Simulation summary

Task: estimate the r2SCAN on r2SCAN+rVV10 geometries result for a surface Ga atom (bonded to 4 O, and to F of the adsorbate; 1.8 Å below the adsorbate-free surface's top heavy atom) beside intact adsorbed MoF6 on (010) β-Ga₂O₃ hydroxylated to 5.8 bridging and 5.8 terminal OH/nm² (0.73 nm⁻² coverage) (remark: at best metastable, as a reacted form is lower; a bond of the surface opens).
Answer: Bader charge of Ga (ground state) 1.99 e and Bader charge of Ga (with the core hole, counting its charge) 2.40 e